PBEsol predicts that HfSi3O8 (C2/m) has an electron effective mass of 0.85 electron masses. SCAN gives AgScSe2 (#156) an electron effective mass of 0.91 electron masses.